When NaPdH (sodium palladium hydride) in P-6m2 is calculated with r²SCAN, the ρ is 5.39 g/cc, the signed distance to the hull of all other phases (positive above) is 61 meV/atom, the cohesive energy per atom is 2.72 eV per atom and the N(E<sub>F</sub>) is 0.16 per eV per atom.

When Ge(NH<sub>3</sub>)Br<sub>2</sub> in Cm is calculated with r2SCAN+D4, the ρ is 3.13 g/cc and the signed distance to the hull of all other phases (positive above) is 11 meV/atom.

When LiWN<sub>2</sub>H<sub>3</sub> in P-6m2 is calculated with vdW-DF3-opt2, the ρ is 5.75 g/cc and the signed distance to the hull of all other phases (positive above) is 32 meV/atom.

Measurements on Tl2Te3 (monoclinic, Cc) find a density of 7.988 g/cm³ (X-ray density, X-ray diffraction). We ran r²SCAN on Tl2Te3 in C2/c and found that its ρ is 7.55 g/cc, its signed distance to the hull of all other phases (positive above) is -6 meV/atom and its cohesive energy per atom is 2.43 eV per atom.

Measurements on Ta2O5 (rhombic) find a cohesive energy of 7.1745 eV per atom (0 K). Measurements on Ta2O5 (α, orthorhombic (low)) find a density of 8.3 g/cm³. When Ta2O5 in Cmmm is calculated with r2SCAN+rVV10, the ρ is 7.64 g/cc, the signed distance to the hull of all other phases (positive above) is 35 meV/atom and the cohesive energy per atom is 7.51 eV per atom.

When RbWOCl<sub>5</sub> in P1 is calculated with r2SCAN+rVV10, the ρ is 3.81 g/cc, the signed distance to the hull of all other phases (positive above) is 10 meV/atom and the cohesive energy per atom is 3.97 eV per atom.

When NdPt<sub>2</sub>O<sub>4</sub> (neodymium platinum oxide) in P4<sub>2</sub>/mmc is calculated with r2SCAN+rVV10, the ρ is 10.40 g/cc, the signed distance to the hull of all other phases (positive above) is 83 meV/atom and the N(E<sub>F</sub>) is 0.34 per eV per atom.

Measurements on CsH (Fm-3m) find a density of 3.41 g/cm³ (298 K) and a cohesive energy of 82.7 kcal/mol, or 1.79 eV per atom (298 K). We ran r²SCAN on B2 cesium hydride and found that its ρ is 4.01 g/cc, its signed distance to the hull of all other phases (positive above) is 15 meV/atom and its cohesive energy per atom is 1.75 eV per atom.

We ran r²SCAN on YZnSb (yttrium zinc antimonide) in P6<sub>3</sub>/mmc and found that its ρ is 6.66 g/cc, its signed distance to the hull of all other phases (positive above) is 333 meV/atom, its cohesive energy per atom is 3.32 eV per atom and its N(E<sub>F</sub>) is 0.26 per eV per atom.

We ran r²SCAN on the Ir-In-Ga compound IrInGa<sub>2</sub> in P4<sub>2</sub>/mnm and found that its ρ is 9.88 g/cc, its signed distance to the hull of all other phases (positive above) is 84 meV/atom and its cohesive energy per atom is 4.10 eV per atom.

When NdBr3 (Cmcm) is measured, the density is 5.3 g/cm³ (orthorhombic, 298 K). We ran r2SCAN+rVV10 on PuBr3-type neodymium bromide and found that its ρ is 5.34 g/cc and its signed distance to the hull of all other phases (positive above) is -238 meV/atom.

When LiHg<sub>2</sub>GaS<sub>4</sub> (lithium mercury gallium sulfide) in I-42m is calculated with r²SCAN, the ρ is 5.49 g/cc, the signed distance to the hull of all other phases (positive above) is 20 meV/atom and the cohesive energy per atom is 2.84 eV per atom.

When LiOs<sub>2</sub>Si<sub>2</sub> (lithium osmium silicide) in I4/mmm is calculated with r²SCAN, the ρ is 9.32 g/cc, the signed distance to the hull of all other phases (positive above) is 114 meV/atom, the cohesive energy per atom is 5.67 eV per atom and the N(E<sub>F</sub>) is 0.59 per eV per atom.

We ran r²SCAN on KBi<sub>3</sub>O<sub>6</sub> (potassium bismuth oxide) in R3 and found that its ρ is 7.54 g/cc, its signed distance to the hull of all other phases (positive above) is 17 meV/atom and its cohesive energy per atom is 3.74 eV per atom.

When LaAuCdP<sub>2</sub> (lanthanum gold cadmium phosphide) in P3m1 is calculated with r²SCAN, the ρ is 7.46 g/cc, the signed distance to the hull of all other phases (positive above) is 15 meV/atom and the cohesive energy per atom is 3.89 eV per atom.

We ran vdW-DF3-opt2 on ThTeSeI<sub>2</sub> in C2/m and found that its ρ is 6.15 g/cc and its signed distance to the hull of all other phases (positive above) is 78 meV/atom.

We ran r2SCAN+rVV10 on NbO2(CNO) in C2 and found that its ρ is 3.13 g/cc, its signed distance to the hull of all other phases (positive above) is 722 meV/atom and its cohesive energy per atom is 5.81 eV per atom.

When AlICl<sub>4</sub> in C2/c is calculated with r²SCAN, the ρ is 2.78 g/cc, the signed distance to the hull of all other phases (positive above) is 39 meV/atom and the cohesive energy per atom is 2.88 eV per atom.

We ran r2SCAN+rVV10 on TlCa<sub>2</sub>BiTe<sub>4</sub> (thallium calcium bismuth telluride) in Cmmm and found that its ρ is 6.25 g/cc, its signed distance to the hull of all other phases (positive above) is 14 meV/atom and its cohesive energy per atom is 3.54 eV per atom.

When ScI2Cl in C2/m is calculated with r2SCAN+rVV10, the ρ is 3.91 g/cc, the signed distance to the hull of all other phases (positive above) is 21 meV/atom and the cohesive energy per atom is 3.88 eV per atom.

We ran r²SCAN on germanium diphosphide in Pmc2<sub>1</sub> and found that its ρ is 3.16 g/cc and its cohesive energy per atom is 3.56 eV per atom.

When Mg<sub>3</sub>SnI<sub>6</sub>Cl<sub>2</sub> in P-3m1 is calculated with r2SCAN+rVV10, the ρ is 4.23 g/cc, the signed distance to the hull of all other phases (positive above) is 71 meV/atom and the cohesive energy per atom is 2.92 eV per atom.

We ran r²SCAN on strontium cyanate in R3c and found that its ρ is 3.32 g/cc, its signed distance to the hull of all other phases (positive above) is -4 meV/atom and its cohesive energy per atom is 5.98 eV per atom.

We ran r²SCAN on the W-Ir-Pt compound WIrPt in Pnma and found that its ρ is 21.09 g/cc, its cohesive energy per atom is 7.13 eV per atom and its N(E<sub>F</sub>) is 0.597 per eV per atom.